{"formula": "isolated neutral K–Os atom pair", "case": "lowest electronic state found, relative to the separated-atom limit", "xc": "scalar-relativistic ωB97M-V", "remark": "not checked against measurements", "interaction energy at a separation of 0.7 Å [eV]": 629.3, "interaction energy at a separation of 0.8 Å [eV]": 374.8, "interaction energy at a separation of 0.9 Å [eV]": 227.5}